Simulation summary

| Formula | Space group | Case | Theory | Remark | Result |
|---|---|---|---|---|---|
| Al2O3 | R-3c | corundum-type structure, in compression along [2-1-10], other stresses relaxed | r²SCAN | - | change in volume when compressed to 0.8% strain -0.4 %; change in volume when compressed to 2% strain -1.0 %; change in volume when compressed to 4% strain -2.0 %; change in volume when compressed to 6% strain -2.8 %; change in volume when compressed to 8% strain -3.5 %; change in volume when compressed to 10% strain -3.9 % |
| Ta(N(CH3)2)5 adsorbed on N-terminated ε-TaN(10-11) | - | - | r²SCAN+rVV10//rev-vdW-DF2 | the same calculation in rev-vdW-DF2 missed its lab check; some starts fell apart, so it may be short-lived | adsorbate binding energy (negative = attractive) -3.18 eV; E_form using solid Ta and CH4, NH3 and H2 gases as references 6.46 eV |
| amorphous In-Ga-Zn oxide (In:Ga:Zn = 4:1:1) | - | O atom (neighbours Ga at 1.95 Å (which has 5 O), In at 2.15 Å (6 O), In at 2.19 Å (5 O), In at 2.31 Å (6 O)), defect-free, quenched sample 2, 1 eV broadening, energy scale calibrated to ZnO's measured peak | r²SCAN with a full core hole | not checked against measurements; a learned potential made the glass | O K-edge XANES peak height (absolute cross section, peak 1 of 2) 1.00 Mb; O K-edge XAS peak cross-section (peak 2 of 2) 1.01 Mb |
| reaction CCHCHO* + O* → CCHCO* + OH* on the Cu(111) surface | - | - | harmonic transition-state theory on rev-vdW-DF2 | this method missed its lab check on barriers | common logarithm of the rate constant of the forward reaction in s⁻¹ per site, at 200 °C and unit coverages 3.3; common logarithm of the rate constant of the forward reaction in s⁻¹ per site, at 300 °C and unit coverages 5.2; common logarithm of the rate constant of the forward reaction in s⁻¹ per site, at 400 °C and unit coverages 6.6; log10 of the reverse reaction rate per site in s⁻¹ at unit coverages and 300 °C 5.7 |
| SiCl2SiCl3 adsorbed on Si-terminated NbSi2(10-12) | - | - | RPBE//rev-vdW-DF2 | the same calculation in rev-vdW-DF2 missed its lab check | E_f [HCl(g)/SiH4(g)/H2(g) reference] -3.34 eV |
| 8-formula-unit BaTiO3 perovskite supercell with 6 Zr substituted for Ti | - | one quasi-random cell, stress-free, space group Cmc21, pseudocubic axes a ≤ b ≤ c, single domain at 0 K and fixed strain | LDA | the same calculation in r2SCAN+rVV10 missed its lab check; the cell is polar, so this may be a frozen ferroelectric's response | smallest principal static dielectric constant εs,min 44.3; middle principal value of the diagonalised static permittivity tensor 85.4; largest principal component of the total (electronic + ionic) static dielectric tensor 95.8 |
| α-quartz SiO2 | - | F_O center, defect charge of +1 | r²SCAN | - | Bader atomic charge at a single Si site (distance to defect centre: 1.7 Å) 3.23 e; Bader atomic charge at a single Si site (distance to defect centre: 1.8 Å) 3.23 e; O Bader charge (mean of 6 atoms, 2.6 Å from defect centre) -1.60 e; Bader atomic charge at a single O site (distance to defect centre: 3.4 Å) -1.61 e; O Bader charge (mean of 4 atoms, 3.5 Å from defect centre) -1.62 e; Bader atomic charge at a single Si site (distance to defect centre: 3.6 Å) 3.24 e |
| cubic RuAl | Pm-3m | free-standing (110) nanofilm (thickness 1.9 nm), thickness: 9 atomic layers, adsorbate: N (ordered, top side only), coverage: 7.9 atoms/nm² | PBEsol on rescaled r²SCAN geometries | - | density of states at the Fermi energy per conductor atom 0.897 states/(eV atom) |
| β-Si3N4 | P63/m | interstitial As | r²SCAN with HSE06 band edges | a lower state may be missing; a charge may not be stable; a further charge may be stable; the carriers may be the host's own | most positive thermodynamically stable charge state 3 e |
| gaseous Zr(vinyl)(OMe)3⁺ | - | doublet, cation of: trimethoxo(vinyl)zirconium | ωB97X-D3(BJ) | - | Hirshfeld charge q(Zr) 0.91 e; Hirshfeld group charge q(CH=CH₂) 0.41 e; Hirshfeld partial charge of each methoxide ligand -0.10 e; Hirshfeld spin density on Zr 0.07; Hirshfeld spin population of the vinyl group 0.90; Hirshfeld spin population on each methoxy ligand 0 |
| amorphous ternary oxide containing indium and gallium in a mole ratio of 3 to 1 | - | O atom (bonded to 3 In and 1 Ga; 3.57 Å from the defect) at an O vacancy (charge +2; the missing O was bonded to 3 In and 1 Ga; nearest metals Ga at 1.9 Å, In at 2.3 Å, In at 2.5 Å, In at 2.5 Å and In at 3.4 Å) | HSE06 on r²SCAN geometries | such values missed their lab check; a learned potential made the glass; includes a lasting rearrangement of the glass | C_Q(¹⁷O) -1.88 MHz |
| NH2 on Ru(0001) in the presence of preadsorbed Cp (1.9 × 10¹⁴ cm⁻²) | - | supercell area of 1.59 nm² | RPBE//rev-vdW-DF2 | the same calculation in rev-vdW-DF2 missed its lab check on clean surfaces | ΔEf [NH3(g)/H2(g) reference] 0.03 eV |
| gas-phase reaction SnH3(hmds) → SnH2 + SiMe3(NHSiMe3) | - | hmds: bis(trimethylsilyl)amido | PBE0-D3(BJ) | not checked against measurements | Δ‡H at 298 K (one step) 186.2 kJ/mol; single-step entropy of activation, ΔS‡, at 298 K and 1 bar -3 J/(mol K) |
| amorphous In-Ga-Zn oxide (In:Ga:Zn = 2:3:1) | - | O atom (bonded to 2 In and 1 Ga; 3.06 Å from the defect) at an O vacancy holding one H (charge -1; as H on metal; the missing O was bonded to 2 In and 1 Ga; nearest metals Ga at 1.8 Å, In at 2.2 Å, In at 2.2 Å, Ga at 3.4 Å and In at 3.5 Å) | LAK on r²SCAN geometries | such values missed their lab check; a learned potential made the glass; it may ionize in a larger cell; metals trap two of the electrons, and in HSE06 such forms are almost never as stable as charge +1; includes a lasting rearrangement of the glass | C_Q(¹⁷O) 3.59 MHz |
| gas-phase reaction Co(MeCp)(C2H4)2 + NH3 → Co(NH2)(C2H4)2 + MeCpH | - | - | transition-state theory on PBE0-D3(BJ) | not checked against measurements; the products need a change of spin; the barrier from the reactants' complex may be much higher | decadic logarithm of the rate per molecule (s⁻¹) at T = 200 °C with 100 Pa of the co-reactant -14.7; decadic logarithm of the rate per molecule (s⁻¹) at T = 300 °C with 100 Pa of the co-reactant -11.5; decadic logarithm of the rate per molecule (s⁻¹) at T = 400 °C with 100 Pa of the co-reactant -9.2 |
| Mg replacing Al in amorphous Al2O3 between molybdenum (110) electrodes | - | at interface 1, 2.9 Å from the electrode's outer plane, bonded to 4 O, 8.9×10¹³ per cm² | PBEsol | one site in one model; includes another atom's leaving its site; includes a wider rearrangement of the stack; not checked against measurements | formation energy at the electrode's Fermi level (against hcp Mg and fcc Al) 0.07 eV |
| amorphous ternary oxide containing indium and gallium in a mole ratio of 1 to 1 | - | O atom (bonded to 3 Ga; 3.23 Å from the defect) at an O vacancy holding one H (charge -1; as H on metal; the missing O was bonded to 1 In and 2 Ga; nearest metals Ga at 1.9 Å, Ga at 2.0 Å, In at 2.2 Å, In at 3.1 Å and Ga at 3.2 Å) | r²SCAN | not checked against measurements; a learned potential made the glass; it may ionize in a larger cell; metals trap two of the electrons, and in HSE06 such forms are almost never as stable as charge +1; without the cell's charged background, about 0.2 eV higher per unit of positive charge; with the core hole its sign may differ | initial-state ΔBE(O 1s) vs. the O mean in the defect-free film 0.45 eV; defect-induced initial-state shift in the O 1s binding energy of the same atom -0.02 eV |
| anatase TiO2 with 2 Al for Ti and 2 interstitial Li in 8 formula units | - | lowest arrangement found, stress-free, space group P-4m2, the ideal anatase cell's axes a ≤ b, single domain at 0 K and fixed strain | PBEsol | the same calculation in r2SCAN+rVV10 missed its lab check | Tr(ε_static)/3 97.1; static k-value in the a direction 133; b-axis static k value 133; zero-frequency relative permittivity for E ∥ c 25.4 |
| amorphous HfO2 with 6.7 OH/nm² | - | reaction Ru(tmm)(CO)3 → Ru(tmm)(CO)2* + CO (Ru(tmm)(CO)3 = tricarbonyl(trimethylenemethane)ruthenium) at a full inhibitor layer of acetylacetone (enol) (bound by Hacac + OH* → C5H7O2* + H2O; 3.3 per nm²), less one molecule per cell,, surface cell area 1.19 nm² | optB88-vdW//r²SCAN+rVV10 | not checked against measurements; one patch of a glass that a learned potential made | energy change of reaction from isolated reactants to adsorbed products 1.14 eV; ΔE_rxn (separated reactants → separated products) 1.07 eV |
| gaseous hfac⁻ | - | singlet, anion of: the neutral radical of the hexafluoroacetylacetonato ligand | ωB97X-D3(BJ) | - | zero-point energy correction 1.758 eV |
| gas-phase dissociative electron attachment e⁻ + Ga(CH2tBu)Cl2 → GaCl2⁻ + CH2tBu | - | - | B2GP-PLYP-D3(BJ)//ωB97X-D3(BJ) | not checked against measurements | thermochemical threshold Eth(0 K) 0.13 eV |
| V_In + H near the interface of a-Al2O3 on a-In3GaZn2O8 | - | d_int = 2.3 Å (in a-In3GaZn2O8, from interface #1) | TASK | one site in one model; one charge is only metastable; the glass itself may hold the carrier; the defect moves or rebonds away from this site; includes a wider rearrangement of the stack; the same calculation in HSE06 missed its lab check | thermodynamic transition level ε(-1/-2) relative to the valence band maximum of amorphous In3GaZn2O8 -0.05 eV |
| one Ti atom on free-standing single-layer h-BN with a tetravacancy (one N and its three neighbours) having 6 H-terminated rim atoms, one H each | - | - | RPBE on r²SCAN+rVV10 geometries | not checked against measurements | ΔE‡ for passage through the sheet, relative to the landing site 1.06 eV |
| CHC adsorbed on Al/Ir-terminated IrAl(110) | - | - | r²SCAN+rVV10//rev-vdW-DF2 | the same calculation in rev-vdW-DF2 missed its lab check | ΔEf [CH4(g)/H2(g) reference] 3.02 eV |
| substitutional nitrogen impurity (N_O) in an amorphous oxide of In and Ga in the atomic ratio 1:2 | - | O site, originally CN = 3 with r(O–Ga) = 1.81, 1.86 Å and r(O–In) = 2.06 Å | HSE06 (relaxed in HSE06) | a learned potential made the glass; not checked against measurements, and a related check on crystals missed; one site in one model | ΔE_rxn of O vacancy filling (½N2 reference, charge 0 → -1, EF = EC, negative when favored) 0.46 eV; ΔE_rxn of O vacancy filling (½N2 reference, charge +2 → -1, EF = EC, negative when favored) -0.65 eV |
| gas-phase dissociation GaCl(NEtMe) → Ga(NEtMe) + Cl | - | - | PBE0-D3(BJ)//ωB97X-D3(BJ) | not checked against measurements | bond dissociation energy at 0 K 2.55 eV |
| (2×1) phase of Cl-covered Si(001) | - | reaction GeH2(g) + Cl* → GeH2Cl* (insertion in a surface bond) at a surface Si atom, 2.36 nm² supercell | transition-state theory on rev-vdW-DF2//r²SCAN+rVV10 | not checked against measurements | log10 r (r in s⁻¹ per free site), from the gas phase at 1 Torr and 400 °C 3.3; log10 r (r in s⁻¹ per free site), from the gas phase at 1 Torr and 600 °C 3.0; log10 r (r in s⁻¹ per free site), from the gas phase at 1 Torr and 800 °C 2.8; log10 r (r in s⁻¹ per free site), from the gas phase at 1 Torr and 1000 °C 2.7; log₁₀ of the first-order rate constant for reaction from the adsorbed state, in s⁻¹, at 400 °C 11.9; log₁₀ of the first-order rate constant for reaction from the adsorbed state, in s⁻¹, at 600 °C 12.0 |
| O interstitial near the amorphous Al2O3/amorphous InGa3Zn2O8 interface | - | 0.9 Å into the amorphous InGa3Zn2O8 from interface 2, bonded to 1 Al + 1 In + 1 O at charge +2, bonded to 1 Ga + 1 In + 1 Zn at charge -2 | TASK | one site in one model; a metastable level in HSE06; the glass itself may hold the carrier; includes a wider rearrangement of the stack; the defect moves or rebonds away from this site; not converged with the cell's size; its depth differs with its charge; the same calculation in HSE06 missed its lab check | thermodynamic transition level ε(0/-1) relative to the valence band maximum of amorphous InGa3Zn2O8 0.44 eV; thermodynamic transition level ε(-1/-2) relative to the valence band maximum of amorphous InGa3Zn2O8 0.46 eV |
| amorphous InGaZnO4 of low density (5.24 g/cm³) | - | H atom (neighbours Zn at 1.72 Å (which has 3 O), In at 1.93 Å (4 O); nearest O at 2.87 and 2.87 Å) at an O vacancy holding two H (charge 0; as two H on metals; the missing O was bonded to 2 In and 2 Zn; nearest metals Zn at 2.1 Å, In at 2.2 Å, Zn at 2.6 Å, In at 3.2 Å and Ga at 3.4 Å) | r²SCAN | such values missed their lab check, which had only other elements; a learned potential made the glass; includes a lasting rearrangement of the glass | quadrupolar coupling C_Q(²H) 0.058 MHz; quadrupole asymmetry parameter η 0.20 |
| gaseous PI3⁺ | - | doublet, cation of: phosphorus triiodide | ωB97X-D3(BJ) | - | zero-point energy correction 0.093 eV |
| amorphous InGaZnO_x (In/Ga/Zn molar ratio 1/3/6) | - | O atom (bonded to 2 Ga and 2 Zn; 1.78 Å from the defect) at an O vacancy holding one H (charge -1; as H on metal; the missing O was bonded to 2 Ga and 2 Zn; nearest metals Ga at 1.3 Å, Zn at 1.8 Å, Zn at 2.0 Å, Zn at 3.1 Å and Ga at 3.6 Å) | r²SCAN | such values missed their lab check; a learned potential made the glass; metals trap two of the electrons, and in HSE06 such forms are almost never as stable as charge +1; includes a lasting rearrangement of the glass | C_Q(¹⁷O) 2.67 MHz; quadrupole asymmetry parameter η 0.56 |
| aqueous cleavage of the B-N bond of B(OH)2-NHB(NH2)2 (a cluster model of boron nitride) by HF with H3O⁺ | - | 3 additional explicit water molecules, 1 M preassociated etchant, associative pathway | PBE0-D3(BJ)/SMD//B3LYP-D4 | this method missed its lab check; the change with temperature is unreliable | log10(k_Eyring/s⁻¹) per bond at 80 °C with 1 mol/L pre-associated etchant 6.1 |